Computed values

At the PET-OMat-S (machine-learned potential) level, Co5Zn8 (I-43m, cubic) shows an average volume per atom of 12.8 Å3/atom.